HSE06 run on Rb2ZnGeSe4 (I-42m, #121), (100) biaxial strain, ε∥ = -3%, ε⊥ = 0 finished: computed minimum direct band gap = 3.064 eV
HSE06+D3(BJ) run on HfTiS4 (P-3m1), +2.4% biaxial strain in the (0001) plane finished: computed minimum direct band gap = 1.158 eV